Calculated properties

amorphous In-Ga mixed oxide with a molar In-to-Ga ratio of 3:1, Ga atom (bonded to 5 O at 1.88 to 2.04 Å), quenched sample no. 8, free of defects by LAK on r²SCAN geometries (remark: such values missed their lab check; a learned potential made the glass) -> C_Q(⁷¹Ga) 18.2 MHz
amorphous Ga-Zn mixed oxide with a molar Ga-to-Zn ratio of 1:1, Ga atom (bonded to 4 O; 1.83 Å from the defect) at an O vacancy (charge +2; the missing O was bonded to 3 Ga; nearest metals Ga at 1.8 Å, Ga at 1.8 Å, Ga at 2.3 Å, Zn at 3.3 Å and Zn at 3.4 Å) by LAK on r²SCAN geometries (remark: such values missed their lab check; a learned potential made the glass; includes a lasting rearrangement of the glass) -> C_Q(⁷¹Ga) 21.2 MHz
amorphous Ga-Zn mixed oxide with a molar Ga-to-Zn ratio of 5:1, Ga atom (bonded to 5 O at 1.88 to 2.07 Å), quenched sample no. 7, free of defects by r²SCAN with semicore states (remark: such values missed their lab check; a learned potential made the glass; the sign means little, as η is near 1) -> C_Q(⁷¹Ga) -24.7 MHz
a-In–Ga–Zn–O with cation ratio In:Ga:Zn = 1:4:1, Ga atom (bonded to 4 O at 1.83 to 2.01 Å), quenched sample no. 7, free of defects by LAK on r²SCAN geometries (remark: such values missed their lab check; a learned potential made the glass; the sign means little, as η is near 1) -> C_Q(⁷¹Ga) 25.5 MHz